compound  symmetry  system  measured  theory  remark  result
Cr6SiAs  Pm-3  -  -  MACE-MPA-0 (machine-learned potential)  -  GH 122.9 GPa; Hill-averaged Young's modulus 311.5 GPa; elastic tensor component C11 401.3 GPa; elastic tensor component C12 134.4 GPa; elastic tensor component C44 116.2 GPa; polycrystalline Poisson's ratio ν (Hill average) 0.268
As1 Ga2 P1  P3m1, trigonal  -  -  DFT (r2SCAN)  -  GH 52.47 GPa; Hill-averaged Young's modulus 129.1 GPa; elastic tensor component C11 158.2 GPa; elastic tensor component C12 45.06 GPa; elastic tensor component C13 35.40 GPa
Hf1 Si4 Ti2 W1  Pm, monoclinic  -  -  SevenNet-l3i5 (machine-learned potential)  -  GH 64.45 GPa; Hill-averaged Young's modulus 171.8 GPa; polycrystalline Poisson's ratio ν (Hill average) 0.333; longitudinal wave speed cL in a polycrystal 5.769 km/s; shear sound speed (polycrystalline) 2.886 km/s; elastic-constant Debye temperature TD 388.2 K
O4 Ru1 V1  P-421m, tetragonal  -  -  SevenNet-l3i5 (machine-learned potential)  doubtful: it relaxed to a cell whose proportions differ from the given one's by over 8%  GH 68.46 GPa; Hill-averaged Young's modulus 185.1 GPa; elastic tensor component C11 251.9 GPa; elastic tensor component C12 187.3 GPa; elastic tensor component C13 172.4 GPa; elastic tensor component C33 314.2 GPa
Co2 Fe3 Ni1  P4/mmm, tetragonal  -  -  EAM (force field)  -  GH 59.00 GPa; Hill-averaged Young's modulus 158.3 GPa; elastic tensor component C11 191.4 GPa; elastic tensor component C12 153.5 GPa; elastic tensor component C13 153.7 GPa; elastic tensor component C33 191.7 GPa
Al2O3  R-3  -  Al2O3 (phase not stated): shear modulus 152 GPa (ceramic, 298 K, 99.5% Al2O3), Young's modulus 400 GPa (platelets)  DFT (PBEsol)  -  GH 130.9 GPa; Hill-averaged Young's modulus 321.7 GPa; elastic tensor component C11 457.9 GPa; elastic tensor component C12 127.0 GPa; elastic tensor component C13 74.67 GPa
Mn3 O5 Zn2  I4/mmm, tetragonal  -  -  MACE-MPA-0 (machine-learned potential)  -  GH 53.11 GPa; Hill-averaged Young's modulus 143.9 GPa; elastic tensor component C11 247.4 GPa; elastic tensor component C12 99.49 GPa; elastic tensor component C13 142.8 GPa; elastic tensor component C33 216.6 GPa
Al2 As1 Ga6 P7  P3m1, trigonal  -  -  PET-OMat-S (machine-learned potential)  -  GH 46.61 GPa; Hill-averaged Young's modulus 116.1 GPa; elastic tensor component C11 143.6 GPa; elastic tensor component C12 51.14 GPa; elastic tensor component C13 31.67 GPa; elastic tensor component C33 166.7 GPa
Pd5 Pt3  Cmm2, orthorhombic  -  -  MACE-MPA-0 (machine-learned potential)  -  GH 56.36 GPa; Hill-averaged Young's modulus 153.7 GPa
Hg1 Se1 Te1 Zn1  R3m, rhombohedral  -  -  SevenNet-l3i5 (machine-learned potential)  -  GH 13.34 GPa; Hill-averaged Young's modulus 35.85 GPa; elastic tensor component C11 56.14 GPa; elastic tensor component C12 27.40 GPa; elastic tensor component C13 26.57 GPa; elastic tensor component C33 73.69 GPa
C1 N3 Ta2 V2  P3m1, trigonal  -  -  MACE-MPA-0 (machine-learned potential)  -  GH 138.4 GPa; Hill-averaged Young's modulus 353.2 GPa; elastic tensor component C11 532.1 GPa; elastic tensor component C12 180.1 GPa; elastic tensor component C13 144.0 GPa; elastic tensor component C33 393.3 GPa
cubic PbHfO3  -  -  -  rSCAN  -  GH 97.42 GPa; Hill-averaged Young's modulus 248.7 GPa; elastic tensor component C11 359.7 GPa; elastic tensor component C12 98.13 GPa; elastic tensor component C44 79.88 GPa
Ba2 O6 Ti1 Zr1  P4/mmm, tetragonal  on the lattice of Ba2HfZrO6  -  DFT (PBEsol)  -  GH 89.54 GPa; Hill-averaged Young's modulus 217.9 GPa; elastic tensor component C11 250.6 GPa; elastic tensor component C12 71.24 GPa; elastic tensor component C13 69.44 GPa
K  Fm-3m  -  K (Im-3m): Young's modulus 3.4 GPa; K (bcc, Im-3m): Poisson's ratio 0.35; K (phase not stated): shear modulus 1.3 GPa (90 K, low reliability)  PET-OMAD-S (machine-learned potential)  -  GH 1.09 GPa; Hill-averaged Young's modulus 2.95 GPa; total energy with respect to the body-centered cubic phase -1.24 meV per atom; polycrystalline Poisson's ratio ν (Hill average) 0.346
Hf1 S8 Zr3  Cmmm, orthorhombic  -  -  MACE-MPA-0 (machine-learned potential)  doubtful: it relaxed to a cell whose proportions differ from the given one's by over 8%  GH 10.55 GPa; Hill-averaged Young's modulus 30.59 GPa; polycrystalline Poisson's ratio ν (Hill average) 0.451; longitudinal wave speed cL in a polycrystal 4.934 km/s; shear sound speed (polycrystalline) 1.481 km/s; elastic-constant Debye temperature TD 183.9 K
InGaN2  P3m1  -  -  MACE-MPA-0 (machine-learned potential)  -  GH 62.04 GPa; Hill-averaged Young's modulus 158.2 GPa; elastic tensor component C11 191.8 GPa; elastic tensor component C12 70.99 GPa; elastic tensor component C13 65.05 GPa; elastic tensor component C33 278.9 GPa
Co3 Fe2 Ni3  P-4m2, tetragonal  -  -  EAM (force field)  -  GH 60.32 GPa; Hill-averaged Young's modulus 160.7 GPa; elastic tensor component C11 193.2 GPa; elastic tensor component C12 143.7 GPa; elastic tensor component C13 143.1 GPa; elastic tensor component C33 193.0 GPa
Co1 Cu1 Ge1 Si1  Pm, monoclinic  -  -  MACE-MPA-0 (machine-learned potential)  -  GH 49.46 GPa; Hill-averaged Young's modulus 131.0 GPa
Hg4SSeTe2  P3m1  -  -  MACE-MPA-0 (machine-learned potential)  -  GH 13.42 GPa; Hill-averaged Young's modulus 35.97 GPa; elastic tensor component C11 57.96 GPa; elastic tensor component C12 32.49 GPa; elastic tensor component C13 23.91 GPa; elastic tensor component C33 61.73 GPa
CuAu-ordered AgInSe2  -  -  -  DFT (PBEsol)  -  GH 14.31 GPa; Hill-averaged Young's modulus 39.48 GPa; elastic tensor component C11 78.69 GPa; elastic tensor component C12 35.37 GPa; elastic tensor component C13 48.85 GPa; elastic tensor component C33 67.66 GPa
In4 P3 Sb1  P3m1, trigonal  on the lattice of In4As3Sb  -  PET-OMat-S (machine-learned potential)  -  GH 22.82 GPa; Hill-averaged Young's modulus 55.17 GPa; elastic tensor component C11 59.32 GPa; elastic tensor component C12 15.88 GPa; elastic tensor component C13 15.22 GPa; elastic tensor component C33 74.33 GPa
AlIn3PSb3  R3m  -  -  PET-OMat-S+D3(BJ) (machine-learned potential)  -  GH 23.24 GPa; Hill-averaged Young's modulus 60.27 GPa; elastic tensor component C11 86.13 GPa; elastic tensor component C12 33.10 GPa; elastic tensor component C13 28.37 GPa; elastic tensor component C33 92.41 GPa
Co1 Nb1 Ni1 Si2  I-4m2, tetragonal  -  -  PET-OMat-S (machine-learned potential)  -  GH 88.54 GPa; Hill-averaged Young's modulus 230.3 GPa; elastic tensor component C11 280.6 GPa; elastic tensor component C12 147.0 GPa; elastic tensor component C13 143.5 GPa; elastic tensor component C33 306.4 GPa
ZnHgS2  P-4m2  -  -  Stillinger-Weber (force field)  -  GH 21.81 GPa; Hill-averaged Young's modulus 59.80 GPa; elastic tensor component C11 124.0 GPa; elastic tensor component C12 52.23 GPa; elastic tensor component C13 61.59 GPa; elastic tensor component C33 99.48 GPa